We ran r²SCAN on the rearranged configuration of H initially on the Al site in NiAl (space group Pm$\bar{3}$m, no. 221) (remark: not checked against measurements; a host atom left its site as it relaxed) and found that its formation energy relative to that of H's most stable site (extreme Ni-rich limit, where a native defect costs no energy) is 0.63 eV, its formation energy relative to that of H's most stable site (extreme Al-rich limit, where a native defect costs no energy) is 2.03 eV and its formation energy relative to that of H's most stable site (chemical potentials midway between their two extremes) is 1.14 eV.